Simulation summary

| crystal | symmetry | case | functional | result |
|---|---|---|---|---|
| InGaZnO4 | P2/m | vacancy of O next to interstitial H, Ga and Zn ordered in rows, charge +1, on the O site with 2 Ga at 1.88 to 2.15 Å and 2 Zn at 1.97 Å, atom: Zn with 4 O at 1.96 to 2.20 Å, 2.0 Å from the defect | r2SCAN | net Bader charge on Zn in the ground state 1.27 e; change in Zn Bader charge relative to the perfect crystal -0.06 e |
| wurtzite ZnO | P63mc | N on O's site next to a vacancy of O, charge -1 | r2SCAN | net Bader charge of one zinc atom located 1.1 Å from the centre of the defect 0.96 e; net Bader charge of one zinc atom located 1.9 Å from the centre of the defect 0.99 e; mean Bader charge on 2 Zn atoms at 2.5 Å from the defect centre 1.20 e; mean Bader charge on 2 O atoms at 2.8 Å from the defect centre -1.28 e; mean Bader charge on 2 Zn atoms at 2.9 Å from the defect centre 0.90 e; net Bader charge of one zinc atom located 3.3 Å from the centre of the defect 1.20 e |